When the Zr_Ta defect (site 2 of 3) in rhombohedral titanium tantalum carbide TiTa5C3 in R3 (1 in 20) is calculated with DFT-PBEsol, the density of states within about 0.4 eV of the Fermi level is 0.541 states/eV per atom.
When a (100) slab of tetragonal PuOCl in P4/nmm (3.9 Å film) is calculated with DFT-r2SCAN, the net magnetic moment is 1.67 μB per atom.
When the neutral H_i defect in rhombohedral palladium copper oxide Pd3CuO6 in R3 (40-atom cell) is calculated with DFT-PBEsol, the density of states within about 0.4 eV of the Fermi level is 0.543 states/eV per atom.
When Zr8CuNiGa2 in P422 is calculated with DFT (LDA), the volume is 18.4 Å³ per atom.
We ran MACE-MPA-0 (machine-learned potential) on orthorhombic LaYO3 in Pnma and found that its volume is 15.5 Å³ per atom.
When monoclinic lanthanum cobalt silicide La2CoSi2 in C2/m is calculated with DFT-r2SCAN, the mean distance from Si to its 2 nearest neighbours is 2.406 Å.
When the S_Se defect (site 2 of 2) in hexagonal niobium selenide NbSe2 in P63/mmc (1 in 32) is calculated with DFT (LDA) (remark: doubtful: the cells may differ in a second way, such as a distortion that only some of them made, so their differences needn't come from the stated change), the density of states within about 0.4 eV of the Fermi level is 0.615 states/eV per atom.
We ran MS-B86bl on the Nb_Sc defect (next to 8 Sc and 4 Zr) in tetragonal Mg-Sc-Zr compound MgSc4Zr in P4/mmm (1 in 16) and found that its density of states within about 0.4 eV of the Fermi level is 1.329 states/eV per atom.
When Te substituting for Sb in RbGaSbH in P3m1 (1 in 9) is calculated with DFT-HSE06, the theoretical widest gap near the Fermi level is 1.157 eV and the theoretical gap between filled and empty levels is 0.000 eV.
When a freestanding sheet of monoclinic zirconium vanadium telluride ZrVTe4 in P2/m (1 layer) is calculated with r2SCAN+D3(BJ), the formation energy is -0.61 eV per atom.
When a (010) slab of orthorhombic Ba-Zn-In compound Ba5ZnIn2 in Pbam (14.1 Å film) is calculated with DFT-r2SCAN, the work function is 2.04 eV.
When the Ni_Si defect in chalcopyrite CdSiAs2 (1 in 10) is calculated with DFT-r2SCAN, the lattice constant a is 5.882 Å, the lattice constant c is 11.03 Å, the mean distance from the doped site to its 4 nearest neighbours is 2.288 Å and the change in volume per atom is -0.430 %.